Computed values

Compound	Space group	Theory	Result	observed
LaAu4	I4/mmm, tetragonal	r²SCAN	crystallographic density Dx 14.16 g/cc; cohesive energy 4.16 eV/atom; DOS at the Fermi level 0.30 per eV per atom	-
MgMoF6	R-3, rhombohedral	r2SCAN+U	crystallographic density Dx 3.66 g/cc; energy relative to competing phases -35 meV/atom	-
LiLuZnN2	P3m1, trigonal	r²SCAN	crystallographic density Dx 8.28 g/cc; energy relative to competing phases 29 meV/atom; cohesive energy 4.42 eV/atom	-
RbSH	P4/nmm, tetragonal	r2SCAN+rVV10	crystallographic density Dx 2.89 g/cc; energy relative to competing phases 26 meV/atom; cohesive energy 2.98 eV/atom	-
Sc3In2Se4	P-3m1, trigonal	r2SCAN+rVV10	crystallographic density Dx 5.32 g/cc; energy relative to competing phases 141 meV/atom; cohesive energy 4.59 eV/atom; DOS at the Fermi level 0.40 per eV per atom	-
Ti2InB2	P-6m2, hexagonal	r²SCAN	crystallographic density Dx 5.95 g/cc; energy relative to competing phases -25 meV/atom; DOS at the Fermi level 0.27 per eV per atom	-
Rb2TiBr6	Fm-3m	r²SCAN	crystallographic density Dx 3.93 g/cc; energy relative to competing phases -59 meV/atom; cohesive energy 3.28 eV/atom	-
SrTa2N4	P2/c	r2SCAN+rVV10	crystallographic density Dx 8.21 g/cc; energy relative to competing phases 11 meV/atom; cohesive energy 6.77 eV/atom	-
Sn3SeS2	Cmc2_1, orthorhombic	r²SCAN	crystallographic density Dx 5.16 g/cc; cohesive energy 3.50 eV/atom	-
TeICl	P2_1/m, monoclinic	optB86b-vdW	crystallographic density Dx 4.89 g/cc; energy relative to competing phases 42 meV/atom	-
ThIr2B2C	I4/mmm, tetragonal	r²SCAN	crystallographic density Dx 13.89 g/cc; energy relative to competing phases -64 meV/atom; cohesive energy 7.44 eV/atom; DOS at the Fermi level 0.20 per eV per atom	-
NaGaTeSe	Cc	r2SCAN+rVV10	crystallographic density Dx 4.33 g/cc; energy relative to competing phases 10 meV/atom; cohesive energy 3.18 eV/atom	-
Tl2Mn2O7	Fd-3m, cubic	r2SCAN+U	crystallographic density Dx 8.58 g/cc; energy relative to competing phases -29 meV/atom	-
ScFe4Si2	Pnnm, orthorhombic	r²SCAN	crystallographic density Dx 5.84 g/cc; energy relative to competing phases 20 meV/atom; cohesive energy 4.96 eV/atom; DOS at the Fermi level 0.49 per eV per atom	-
LaTaTeO6	P321	r²SCAN	crystallographic density Dx 7.06 g/cc; cohesive energy 6.09 eV/atom	-
LiCaSb	F-43m	r2SCAN+rVV10	crystallographic density Dx 3.16 g/cc; energy relative to competing phases 132 meV/atom; cohesive energy 3.19 eV/atom	-
K2TeBr2Cl4	I4/m	r2SCAN+rVV10	crystallographic density Dx 3.17 g/cc; energy relative to competing phases 4 meV/atom; cohesive energy 2.79 eV/atom	-
TcIr2	I4/mmm, tetragonal	r²SCAN	crystallographic density Dx 18.86 g/cc; cohesive energy 7.02 eV/atom; DOS at the Fermi level 0.841 per eV per atom	-
KAlF4	Pnma, orthorhombic	r²SCAN	crystallographic density Dx 2.65 g/cc; energy relative to competing phases 11 meV/atom; cohesive energy 4.97 eV/atom	-
Ta2N3	P-4m2, tetragonal	PBEsol	crystallographic density Dx 13.29 g/cc; DOS at the Fermi level 0.20 per eV per atom	-
RaPd5P3	Cmcm	r²SCAN	crystallographic density Dx 8.77 g/cc; energy relative to competing phases 3 meV/atom; cohesive energy 4.26 eV/atom; DOS at the Fermi level 0.38 per eV per atom	-
La2Si6O15	P63/m	r²SCAN	crystallographic density Dx 3.59 g/cc; energy relative to competing phases 38 meV/atom; cohesive energy 6.62 eV/atom	-
Li3LaBi2	P-3m1, trigonal	r²SCAN	crystallographic density Dx 6.50 g/cc; energy relative to competing phases -28 meV/atom; cohesive energy 3.09 eV/atom	-
anti-Ruddlesden–Popper Ca4Bi2O	-	r2SCAN+rVV10	crystallographic density Dx 5.40 g/cc; energy relative to competing phases -65 meV/atom; cohesive energy 4.16 eV/atom	-
LuHO	F-43m, cubic	r2SCAN+rVV10	crystallographic density Dx 9.46 g/cc; energy relative to competing phases -22 meV/atom; cohesive energy 5.77 eV/atom	-
PdAs2	Pa-3	r²SCAN	crystallographic density Dx 7.77 g/cc; energy relative to competing phases -102 meV/atom; cohesive energy 3.63 eV/atom; DOS at the Fermi level 0.15 per eV per atom	density 7.93 g/cm³ (pyrite, single crystal, calculated from the measured unit cell)
rock-salt ZrS	Fm-3m	r²SCAN	crystallographic density Dx 5.74 g/cc; cohesive energy 5.88 eV/atom; DOS at the Fermi level 0.658 per eV per atom	-
Cr2SeS	C222, orthorhombic	r²SCAN	crystallographic density Dx 4.20 g/cc; cohesive energy 3.79 eV/atom	-
Na2TiS3	Imm2, orthorhombic	r2SCAN+rVV10	crystallographic density Dx 2.63 g/cc; energy relative to competing phases 22 meV/atom; cohesive energy 4.23 eV/atom	-
PbV2O6	Cm, monoclinic	r2SCAN+rVV10	crystallographic density Dx 5.88 g/cc; cohesive energy 5.63 eV/atom	PbV2O6 (Pnma): density 5.88 g/cm³
Li4Mn2CuAs3	P6_3/mmc, hexagonal	r²SCAN	crystallographic density Dx 4.17 g/cc; cohesive energy 3.17 eV/atom	-
BiSb3O6	P1, triclinic	rev-vdW-DF2	crystallographic density Dx 6.23 g/cc	-